Simulation summary

crystal & symmetry & functional & bismuth 6p occupation number per atom & chlorine 3p occupation number per atom & centre of gravity of the occupied Cl 3p states with respect to the top of the valence band [eV] \\
\hline
Cs2RbBi2Cl9 & P321 & r²SCAN+rVV10 & 1.9 & 5.5 & -1.92 \\